Calculated properties

Q: What does r²SCAN give for an O atom (bonded to 1 Ga and 3 Zn; 2.92 Å from the defect) at an O vacancy holding two H (charge +2; as one H on metal and a hydroxyl; the missing O was bonded to 2 Ga and 1 Zn; nearest metals Ga at 1.8 Å, Ga at 1.9 Å, Zn at 2.6 Å, Zn at 3.2 Å and Ga at 3.4 Å) in a-InGaZnO (In:Ga:Zn = 1:3:6) (remark: not checked against measurements; a learned potential made the glass; without the cell's charged background, about 0.2 eV higher per unit of positive charge; with the core hole its sign may differ)?
A: The initial-state contribution to the O 1s binding energy shift from the average over O atoms in the defect-free film is 0.57 eV and the initial-state contribution to the O 1s binding energy shift, referenced to the same atom with no defect present is 0.17 eV.

Task: estimate the RPBE//rev-vdW-DF2 result for the reaction CH₃CH₂OH* + Br* → CH₃CH₂O* + HBr* on Mo(110) precovered with 5.3 Br per nm² (periodic surface cell of 1.12 square nanometres) (remark: not checked against measurements; the layer rearranges into a higher form than its reference, and a lower one may exist).
Answer: surface reaction energy ΔE, each adsorbate in its own cell 1.15 eV